Simulation summary

GFN1-xTB (tight binding) run on nickel silicide (Ni3Si) (Pm-3m), -0.8% uniaxial strain along [111] finished: lowest zone-center optical phonon frequency (negative if imaginary) = -46.94 cm^-1
GGA-PBEsol run on half-Heusler LiZnAs (F-43m), at 4 GPa finished: lowest zone-center optical phonon frequency (negative if imaginary) = 201.6 cm^-1, orientation-averaged phonon thermal conductivity at 300 K = 10.10 W m⁻¹ K⁻¹, mean phonon thermal conductivity κph at 300 K, excluding phonon-isotope scattering = 10.35 W m⁻¹ K⁻¹
GGA-PBEsol run on NiAs-type NiBi finished: lowest zone-center optical phonon frequency (negative if imaginary) = 96.27 cm^-1
r²SCAN run on Ti2CAs (R-3m) finished: lowest zone-center optical phonon frequency (negative if imaginary) = 194.6 cm^-1